Task: estimate the r2SCAN meta-GGA result for the interface between Ca and BeTe(110).
Answer: interfacial energy per unit area (γ_int) -3.48 J m⁻²

Q: What does r2SCAN+rVV10 give for the NdRhO3(100) (Pnma)/RbYS2(10-11) (R-3m) interface?
A: The work of separation is 1.25 J m⁻², the shortest interfacial contact distance is 2.04 angstrom and the interface dipole potential step ΔV is 1.32 eV.